Computed values

We ran r2SCAN on tetragonal (P42/nmc) Hf<sub>0.5</sub>Zr<sub>0.5</sub>O<sub>2</sub>:Al with Al at a cation-site fraction of 6.25% and compensating V_O at an O-site fraction of 1.56% (coherent with the (111) plane of the polar phase at -3% biaxial strain, in its own most stable orientation, one SQS supercell (Hf<sub>15</sub>Zr<sub>15</sub>Al<sub>2</sub>O<sub>63</sub>)) (remark: the same calculation in r2SCAN+rVV10 missed its lab check; the tetragonal cell is distorted, and is tetragonal only on average) and found that its energy relative to the antipolar Pbca film is -51.4 meV per formula unit.

We ran HSE06 on r2SCAN+rVV10 geometries on Ge-doped t-Hf<sub>0.5</sub>Zr<sub>0.5</sub>O<sub>2</sub> (P42/nmc, 6.25% Ge on cation sites) (coherent with the (111) plane of the polar phase at -3% biaxial strain, in its own most stable orientation, one SQS supercell (Hf<sub>15</sub>Zr<sub>15</sub>Ge<sub>2</sub>O<sub>64</sub>)) (remark: the same calculation in r2SCAN+rVV10 missed its lab check; the tetragonal cell is distorted, and is tetragonal only on average) and found that its energy relative to the antipolar Pbca film is -55.2 meV per formula unit.